First-principles data

O₇PbTi₃ (P2₁/m), substitutional thallium on the lead site (Tl(Pb))
functional: DFT-HSE06
(+/−) defect level above the top of the valence band: 1.37 eV
(+/−) defect level below the bottom of the conduction band: 1.94 eV

Mn₂PtTi (P4/mmm)
functional: DFT-r2SCAN
minimum manganese–platinum bond distance d_min: 2.73 Å
minimum titanium–manganese bond distance d_min: 2.73 Å

V3PN (Cmcm), (001) surface, ending in V over N
functional: DFT-r2SCAN
work function Φ: 3.9 eV

CaBiO(PO4) (P-1), (001) surface, ending in O over Bi
functional: DFT-r2SCAN
isotropic part of the surface stress tensor (positive for tension): -0.6 N/m